Crystal	Space group	System	Method	Remark	EA [eV]	experimental value
Al1 In2 Sb3(11-20)	P3m1	film 4.5 angstroms in thickness	PBEsol	-	3.8	-
Al3 As2 P1(11-20)	P3m1	film 5.9 angstroms in thickness	HSE03	-	5.0	-
As1 Br1 Cd2(11-20)	P3m1	film 6.7 angstroms in thickness	PBEsol	-	4.2	-
BN	P-6m2	sheet, 4 layers	revPBE	doubtful	1.4	BN (cubic, F-43m): electron affinity -0.3 eV
Hf1 O4 Sn1(110)	I41md	film 9.6 angstroms in thickness	PBEsol	-	5.5	-
zincblende AlAs(110)	-	film 4.1 angstroms in thickness	r2SCAN	-	3.6	AlAs (zincblende, F-43m): electron affinity 3.5 eV (298 K)
rocksalt PbSe(001)	Fm-3m	film 15.5 angstroms in thickness	SCAN	-	3.8	PbSe (Fm-3m): electron affinity 4.2 eV
In2AlP2As	P3m1	(11-20) surface, 8.3 Å film	PBE	-	3.9	-